Computed values

ordered Sn<sub>0.1</sub>Si<sub>0.9</sub> (Cm, No. 8), neutral Sn<sub>Si</sub> (site 6 of 9), 30-atom simulation cell, Si-rich chemical potentials / revTPSS (remark: doubtful: it includes the strain energy of another functional's geometry) / defect formation enthalpy ΔH<sub>f</sub>: -0.33 eV
ordered InP<sub>0.25</sub>As<sub>0.75</sub> (Pmm2, No. 25), neutral In<sub>i</sub>, 32-atom cell, μ<sub>i</sub> = μ<sub>i</sub>(pure element) / LDA / defect formation enthalpy ΔH<sub>f</sub>: 2.66 eV
tetragonal lead(II) titanate (P4mm, No. 99), neutral V<sub>Pb</sub>, biaxially strained by +0.5% in the (001) plane, supercell of 30 atoms, pure-element chemical potentials / LDA (remark: doubtful: it includes the strain energy of another functional's geometry) / defect formation enthalpy ΔH<sub>f</sub>: 5.07 eV
BiSb<sub>3</sub>Te<sub>6</sub>, neutral V<sub>Te</sub> (site 5 of 6) in a sheet, 20-atom cell, μ<sub>i</sub> = μ<sub>i</sub>(pure element) / MACE-MPA-0 (machine-learned potential) / defect formation enthalpy ΔH<sub>f</sub>: 1.01 eV
MoN (molybdenum mononitride) (P6<sub>3</sub>/mmc, No. 194), neutral V<sub>Mo</sub> (site 1 of 2), 32-atom simulation cell, Mo-rich chemical potentials / GGA-PBE (remark: doubtful: it includes the strain energy of another functional's geometry) / defect formation enthalpy ΔH<sub>f</sub>: 0.87 eV
PdSeS (P21/c), neutral S vacancy, 24-atom cell, from the pure elements / optB88-vdW (remark: doubtful: it includes the strain energy of another functional's geometry) / defect formation enthalpy ΔH<sub>f</sub>: 2.12 eV
wurtzite GaN (P63mc), neutral Ga vacancy, 36-atom cell, N-rich / r²SCAN (remark: doubtful: it includes the strain energy of another functional's geometry) / defect formation enthalpy ΔH<sub>f</sub>: 6.09 eV
Sn<sub>3</sub>ZnO<sub>4</sub> (Pmm2, No. 25), neutral V<sub>O</sub> (next to 4 Sn), 32-atom cell, μ<sub>i</sub> = μ<sub>i</sub>(pure element) / r2SCAN+D3(BJ)-ATM (remark: doubtful: it includes the strain energy of another functional's geometry) / defect formation enthalpy ΔH<sub>f</sub>: 4.47 eV
ordered Na<sub>0.5</sub>Li<sub>0.5</sub>NbO<sub>3</sub> (R3, No. 146), neutral Na<sub>Li</sub>, 40-atom cell, μ<sub>i</sub> = μ<sub>i</sub>(pure element) / SevenNet-l3i5 (machine-learned potential) / defect formation enthalpy ΔH<sub>f</sub>: 0.32 eV
MgZn<sub>5</sub>S<sub>6</sub> (Cm, No. 8), neutral V<sub>S</sub> (site 4 of 6), 36-atom cell, μ<sub>i</sub> = μ<sub>i</sub>(pure element) / r²SCAN / defect formation enthalpy ΔH<sub>f</sub>: 4.18 eV
HfTiNbN<sub>3</sub> (I4mm, No. 107), neutral V<sub>N</sub> (next to 4 Hf, 1 Nb and 1 Ti), 30-atom cell, μ<sub>i</sub> = μ<sub>i</sub>(pure element) / GGA-PBEsol (remark: doubtful) / defect formation enthalpy ΔH<sub>f</sub>: 3.36 eV
ordered W<sub>0.5</sub>Mo<sub>0.5</sub>Ge<sub>0.75</sub>Si<sub>1.25</sub> (Pm, No. 6), neutral V<sub>Mo</sub> (next to 5 Ge and 5 Si), 24-atom cell, μ<sub>i</sub> = μ<sub>i</sub>(pure element) / PET-MAD-S 1.6 (machine-learned potential) / defect formation enthalpy ΔH<sub>f</sub>: 3.31 eV
NbWMoSi<sub>6</sub> (Imm2, No. 44), neutral N<sub>i</sub>, 27-atom cell, μ<sub>i</sub> = μ<sub>i</sub>(pure element) / GGA-PBE / defect formation enthalpy ΔH<sub>f</sub>: 2.14 eV
ZrRe2 (P63/mmc), neutral Zr vacancy, 36-atom cell, Zr-rich / PET-MAD-S 1.6 (machine-learned potential) / defect formation enthalpy ΔH<sub>f</sub>: 3.83 eV
ordered Mg<sub>0.25</sub>Zn<sub>0.75</sub>O (P3m1, No. 156), neutral V<sub>O</sub> (site 4 of 4), 32-atom cell, μ<sub>i</sub> = μ<sub>i</sub>(pure element) / r²SCAN (remark: doubtful: it includes the strain energy of another functional's geometry) / defect formation enthalpy ΔH<sub>f</sub>: 4.03 eV
ordered Hf<sub>0.5</sub>Zr<sub>0.5</sub>Se<sub>2</sub> (P-3m1, No. 164), neutral V<sub>Se</sub> (next to 3 Hf), 24-atom cell, μ<sub>i</sub> = μ<sub>i</sub>(pure element) / PBE+D3(BJ) / defect formation enthalpy ΔH<sub>f</sub>: 3.87 eV
GeSSe (P3m1, No. 156), neutral Se<sub>S</sub> (site 1 of 2), 24-atom cell, μ<sub>i</sub> = μ<sub>i</sub>(pure element) / LDA (remark: doubtful: it includes the strain energy of another functional's geometry) / defect formation enthalpy ΔH<sub>f</sub>: 0.22 eV
ordered Ge<sub>0.125</sub>Si<sub>0.875</sub> (R3m, No. 160), neutral V<sub>Si</sub> (site 3 of 7), 32-atom simulation cell, Ge-rich chemical potentials / LAK (remark: doubtful: it includes the strain energy of another functional's geometry) / defect formation enthalpy ΔH<sub>f</sub>: 3.00 eV
Si<sub>4</sub>C<sub>3</sub>Ge (Amm2, No. 38), neutral Ge<sub>C</sub> (site 2 of 2), 32-atom cell, μ<sub>i</sub> = μ<sub>i</sub>(pure element) / r²SCAN / defect formation enthalpy ΔH<sub>f</sub>: 1.47 eV
ordered Sc<sub>0.25</sub>In<sub>0.375</sub>Al<sub>0.375</sub>N (Cmm2, No. 35), neutral In<sub>Al</sub> (site 1 of 2), 32-atom cell, μ<sub>i</sub> = μ<sub>i</sub>(pure element) / PET-OMat-S (machine-learned potential) / defect formation enthalpy ΔH<sub>f</sub>: 2.77 eV
Pb2ZrTiO6 (P4mm), neutral Pb vacancy (site 1 of 2), 30-atom cell, from the pure elements / LDA / defect formation enthalpy ΔH<sub>f</sub>: 4.74 eV
ordered Ge<sub>0.5</sub>Si<sub>0.5</sub>O<sub>2</sub> (Cmmm, No. 65), neutral V<sub>Ge</sub>, 24-atom cell, μ<sub>i</sub> = μ<sub>i</sub>(pure element) / GGA-PBE (remark: doubtful: it includes the strain energy of another functional's geometry) / defect formation enthalpy ΔH<sub>f</sub>: 10.14 eV
ZrTaSi2 (R-3m), neutral H interstitial, 28-atom cell, from the pure elements / optB88-vdW (remark: doubtful: it includes the strain energy of another functional's geometry) / defect formation enthalpy ΔH<sub>f</sub>: 0.65 eV
tetragonal scheelite bismuth vanadium tetraoxide, neutral Vac<sub>O</sub>, 24-atom cell, μ<sub>i</sub> = μ<sub>i</sub>(pure element) / GGA-PBEsol / defect formation enthalpy ΔH<sub>f</sub>: 4.26 eV
ScInAl2O6 (R3), neutral In-on-Al antisite (site 1 of 2), 40-atom cell, from the pure elements / AM05 (remark: doubtful: it includes the strain energy of another functional's geometry) / defect formation enthalpy ΔH<sub>f</sub>: 4.21 eV
BiTaS<sub>4</sub> (Cm, No. 8), neutral V<sub>Bi</sub>, 36-atom cell, μ<sub>i</sub> = μ<sub>i</sub>(pure element) / LDA (remark: doubtful: it includes the strain energy of another functional's geometry) / defect formation enthalpy ΔH<sub>f</sub>: 1.66 eV
CaScPt4 (F-43m), neutral Ca-on-Sc antisite, 24-atom cell, from the pure elements / GGA-PBEsol / defect formation enthalpy ΔH<sub>f</sub>: -0.04 eV
L12 AuCu3 (Pm-3m), neutral Cu vacancy, 32-atom cell, Cu-rich / GGA-PBEsol / defect formation enthalpy ΔH<sub>f</sub>: 0.94 eV
MgCdZnO<sub>3</sub> (Imm2, No. 44), neutral V<sub>Cd</sub>, 30-atom cell, μ<sub>i</sub> = μ<sub>i</sub>(pure element) / LDA (remark: doubtful: it includes the strain energy of another functional's geometry) / defect formation enthalpy ΔH<sub>f</sub>: 5.55 eV
Ca<sub>3</sub>AsCl<sub>3</sub> (Pm-3m, No. 221), neutral Cl<sub>As</sub>, 28-atom cell, μ<sub>i</sub> = μ<sub>i</sub>(pure element) / GGA-PBEsol / defect formation enthalpy ΔH<sub>f</sub>: 0.84 eV
ordered LiZnP<sub>0.5</sub>As<sub>0.5</sub> (R3m, No. 160), neutral V<sub>Li</sub> (10-fold site), biaxial ε<sub>∥</sub> = +1.2% in (0001) ({111} in cubic indices), 24 atoms/cell, μ<sub>i</sub> from the pure elements / GGA-PBE / defect formation enthalpy ΔH<sub>f</sub>: 1.62 eV
GaAl3O6 (R3), neutral Al vacancy (site 1 of 3), 40-atom cell, from the pure elements / MACE-MPA-0 (machine-learned potential) / defect formation enthalpy ΔH<sub>f</sub>: 11.93 eV